Calculated properties

- Rh4ZnAl5 (#123): DFT-r2SCAN Rh 4d projected DOS at the Fermi level (states/eV per Rh atom) 0.38, Zn 3d projected DOS at the Fermi level (states/eV per Zn atom) 0.016, Al 3p projected DOS at the Fermi level (states/eV per Al atom) 0.18
- FrHPo (#38): r2SCAN+rVV10 H 1s projected DOS at the Fermi level (states/eV per H atom) 0.001, Po 6p projected DOS at the Fermi level (states/eV per Po atom) 1.34
- Zn2GaSn (I-42d): DFT-r2SCAN Zn 3d projected DOS at the Fermi level (states/eV per Zn atom) 0.011, Ga 4s projected DOS at the Fermi level (states/eV per Ga atom) 0.074, Ga 4p projected DOS at the Fermi level (states/eV per Ga atom) 0.31, Sn 5s projected DOS at the Fermi level (states/eV per Sn atom) 0.051, Sn 5p projected DOS at the Fermi level (states/eV per Sn atom) 0.60
- Th7Fe3 (#186): DFT-r2SCAN Th 6d projected DOS at the Fermi level (states/eV per Th atom) 0.75, Th 5f projected DOS at the Fermi level (states/eV per Th atom) 0.25, Fe 3d projected DOS at the Fermi level (states/eV per Fe atom) 0.70
- CaZr2H7 (I4mm): DFT-r2SCAN Ca 3d projected DOS at the Fermi level (states/eV per Ca atom) 0.039, Zr 4d projected DOS at the Fermi level (states/eV per Zr atom) 0.27, H 1s projected DOS at the Fermi level (states/eV per H atom) 0.002
- Ba3Mg4Pd4 (Immm): DFT-r2SCAN Ba 5d projected DOS at the Fermi level (states/eV per Ba atom) 0.61, Pd 4d projected DOS at the Fermi level (states/eV per Pd atom) 0.097
- Y3Ir2 (#167): DFT-r2SCAN Y 4d projected DOS at the Fermi level (states/eV per Y atom) 0.47, Ir 5d projected DOS at the Fermi level (states/eV per Ir atom) 0.16
- LaSc2Cu9 (#194): DFT-r2SCAN La 5d projected DOS at the Fermi level (states/eV per La atom) 1.29, La 4f projected DOS at the Fermi level (states/eV per La atom) 0.11, Sc 3d projected DOS at the Fermi level (states/eV per Sc atom) 1.17, Cu 3d projected DOS at the Fermi level (states/eV per Cu atom) 0.19
- HfNbAl (#74): DFT-r2SCAN Hf 5d projected DOS at the Fermi level (states/eV per Hf atom) 1.37, Nb 4d projected DOS at the Fermi level (states/eV per Nb atom) 0.87, Al 3p projected DOS at the Fermi level (states/eV per Al atom) 0.16
- MgCuGa5 (P4/mmm): DFT-r2SCAN Cu 3d projected DOS at the Fermi level (states/eV per Cu atom) 0.12, Ga 4s projected DOS at the Fermi level (states/eV per Ga atom) 0.12, Ga 4p projected DOS at the Fermi level (states/eV per Ga atom) 0.27
- Ta2IrGa3 (#194): DFT-r2SCAN Ta 5d projected DOS at the Fermi level (states/eV per Ta atom) 0.72, Ir 5d projected DOS at the Fermi level (states/eV per Ir atom) 0.62, Ga 4s projected DOS at the Fermi level (states/eV per Ga atom) 0.009, Ga 4p projected DOS at the Fermi level (states/eV per Ga atom) 0.10
- La5AgZn4 (#123): DFT-r2SCAN La 5d projected DOS at the Fermi level (states/eV per La atom) 1.37, La 4f projected DOS at the Fermi level (states/eV per La atom) 0.13, Ag 4d projected DOS at the Fermi level (states/eV per Ag atom) 0.072, Zn 3d projected DOS at the Fermi level (states/eV per Zn atom) 0.019
- In6Se7 (#11): r2SCAN+rVV10 In 5s projected DOS at the Fermi level (states/eV per In atom) 0.003, In 5p projected DOS at the Fermi level (states/eV per In atom) 0.001, Se 4p projected DOS at the Fermi level (states/eV per Se atom) 0.004
- Mg5Ga4Sn (#123): DFT-r2SCAN Ga 4s projected DOS at the Fermi level (states/eV per Ga atom) 0.10, Ga 4p projected DOS at the Fermi level (states/eV per Ga atom) 0.43, Sn 5s projected DOS at the Fermi level (states/eV per Sn atom) 0.086, Sn 5p projected DOS at the Fermi level (states/eV per Sn atom) 0.38
- Sr2Pd3Ga4Al (#115): DFT-r2SCAN Sr 4d projected DOS at the Fermi level (states/eV per Sr atom) 0.54, Pd 4d projected DOS at the Fermi level (states/eV per Pd atom) 0.27, Ga 4s projected DOS at the Fermi level (states/eV per Ga atom) 0.057, Ga 4p projected DOS at the Fermi level (states/eV per Ga atom) 0.63, Al 3p projected DOS at the Fermi level (states/eV per Al atom) 0.33
- Rh2TaGa (#139): DFT-r2SCAN Rh 4d projected DOS at the Fermi level (states/eV per Rh atom) 0.26, Ta 5d projected DOS at the Fermi level (states/eV per Ta atom) 0.44, Ga 4s projected DOS at the Fermi level (states/eV per Ga atom) 0.003, Ga 4p projected DOS at the Fermi level (states/eV per Ga atom) 0.14